DFT results

When Al vacancy in Cu2InAlTe4 in I-4 is calculated with r2SCAN+rVV10 with HSE06 band edges, the acceptor ionization energy (−/0) is 0.10 eV, the (−/0) defect level below the bottom of the conduction band is 1.45 eV, the (2−/−) defect level above the top of the valence band is 0.42 eV, the (2−/−) defect level below the bottom of the conduction band is 1.12 eV, the (3−/2−) defect level above the top of the valence band is 0.78 eV and the (3−/2−) defect level below the bottom of the conduction band is 0.77 eV. We ran DFT-r2SCAN on the neutral point defect Vac_Na in Na2SrCd2 in No. 139 (sodium-rich environment) and found that its formation energy before relaxation is 0.69 eV. When the point defect Mg_Al in ordered Ga1.5Al0.5O3 in No. 148 (in the growth limit that most favours this defect) is calculated with r2SCAN with HSE06 band edges, the formation energy ΔEf with the Fermi level at the center of the bandgap is 0.72 eV. When W on Ta's site in LaTa3O9 in Pnma (site 4a at 0 0 0) is calculated with DFT-HSE06, the (0/+) defect level above the top of the valence band is 2.95 eV, the donor ionization energy (0/+) is 1.34 eV, the acceptor ionization energy (−/0) is 3.49 eV, the (−/0) defect level below the bottom of the conduction band is 0.81 eV, the (2−/−) defect level above the top of the valence band is 4.14 eV and the (2−/−) defect level below the bottom of the conduction band is 0.15 eV.